We ran HSE06 on the neutral gallium self-interstitial (Ga(i)) in strontium ruthenium gallium oxide Sr4RuGaO8 [Cmmm, #65] (28 atoms per supercell) (remark: not the ground state; doubtful: the run may have ended in a false, metastable or unconverged electronic or spin state) and found that its computed max. energy gap near E_F is 0.904 eV, its computed gap between the highest occupied and lowest unoccupied levels is 0.000 eV and its maximum local spin moment is 0.962 μ_B. We ran HSE06 on a neutral missing oxygen atom (v(O)) in Ba2CuO2F [R-3m, #166] (42 atoms per supercell) and found that its computed max. energy gap near E_F is 2.054 eV and its computed gap between the highest occupied and lowest unoccupied levels is 2.054 eV. When a phosphorus substitutional on sulfur (P(S)) (site 1 of 7) in Hf3ZrS7Se [P3m1, #156] (substituted fraction x = 1/28) is calculated with HSE06+D3(BJ), the computed max. energy gap near E_F is 1.243 eV and the computed gap between the highest occupied and lowest unoccupied levels is 0.000 eV. We ran r²SCAN on a scandium substitutional on lanthanum (Sc(La)) (4-fold site) in lanthanum niobium oxide La3NbO7 [Cmcm, #63] (substituted fraction x = 1/12) and found that its computed max. energy gap near E_F is 3.238 eV and its computed gap between the highest occupied and lowest unoccupied levels is 3.238 eV. In the lab, undoped La3NbO7 (phase not stated) shows a band gap of 3.9 eV (powder). We ran r²SCAN+D3(BJ) on a neutral missing selenium atom (v(Se)) (site 3 of 5) in Ga8Te3Se5 [Cm, #8] (32 atoms per supercell) and found that its computed max. energy gap near E_F is 0.643 eV and its computed gap between the highest occupied and lowest unoccupied levels is 0.643 eV. When a neutral missing indium atom (v(In)) (site 2 of 2) in MgIn2GeO6 [R3, #146] (40 atoms per supercell) is calculated with RS-DDH (remark: doubtful), the computed max. energy gap near E_F is 1.948 eV. We ran r²SCANh on a hydrogen substitutional on oxygen (H(O)) in AuOCl [R-3, #148] (substituted fraction x = 1/12) and found that its computed max. energy gap near E_F is 1.111 eV, its computed gap between the highest occupied and lowest unoccupied levels is 1.111 eV, its total spin moment m_s of the cell is 1 μ_B and its maximum local spin moment is 0.297 μ_B. We ran HSE06 on a neutral Se-on-Sn antisite (site 2 of 2) in CdSn3Se4 [R-3m] (32-atom cell) and found that its computed max. energy gap near E_F is 0.248 eV and its computed gap between the highest occupied and lowest unoccupied levels is 0.248 eV. When a neutral Ca interstitial in Ca2VMnO7 [Cm] (33-atom cell) is calculated with DSH, the computed max. energy gap near E_F is 4.482 eV, the computed gap between the highest occupied and lowest unoccupied levels is 4.482 eV, the total spin moment m_s of the cell is 8 μ_B and the maximum local spin moment is 2.808 μ_B. When In3Ga3S2Te4 [Cm] is calculated with DD-r²SCANH, the computed max. energy gap near E_F is 1.972 eV and the computed gap between the highest occupied and lowest unoccupied levels is 1.972 eV. We ran PBEsol on a neutral missing antimony atom (v(Sb)) (site 1 of 2) in zirconium palladium antimonide Zr3Pd4Sb4 [I-42m, #121] (33 atoms per supercell) (remark: doubtful: the moment doesn't fit the electron count, so bands are partly filled on this k-mesh) and found that its computed max. energy gap near E_F is 0.353 eV and its computed gap between the highest occupied and lowest unoccupied levels is 0.000 eV. We ran PBE0 on an arsenic substitutional on bismuth (As(Bi)) in anti-K2NiF4-type Ca4Bi2O (substituted fraction x = 1/10) and found that its computed max. energy gap near E_F is 2.119 eV and its computed gap between the highest occupied and lowest unoccupied levels is 2.119 eV. When a neutral missing oxygen atom (v(O)) (site 4 of 9) in monoclinic Y4Al2O9 (60 atoms per supercell) is calculated with CAM-B3LYP, the computed max. energy gap near E_F is 6.061 eV and the computed gap between the highest occupied and lowest unoccupied levels is 6.061 eV. We ran r²SCAN0 on a neutral missing bismuth atom (v(Bi)) (6-fold site) in Ba-Sc-Bi compound Ba3Sc2Bi4 [C2/m, #12] (27 atoms per supercell) (remark: doubtful: the run may have ended in a false, metastable or unconverged electronic or spin state) and found that its computed max. energy gap near E_F is 1.462 eV, its computed gap between the highest occupied and lowest unoccupied levels is 1.462 eV, its total spin moment m_s of the cell is 1 μ_B and its maximum local spin moment is 0.522 μ_B. When a neutral missing nickel atom (v(Ni)) in lithium scandium nickel silicide LiScNiSi [F-43m, #216] (32 atoms per supercell) is calculated with HSE06, the computed max. energy gap near E_F is 0.496 eV and the computed gap between the highest occupied and lowest unoccupied levels is 0.496 eV. We ran HSE06 on a neutral missing silver atom (v(Ag)) in Ag2CdSnS2Se2 [C2, #5] (32 atoms per supercell) and found that its computed max. energy gap near E_F is 1.178 eV and its computed gap between the highest occupied and lowest unoccupied levels is 0.000 eV.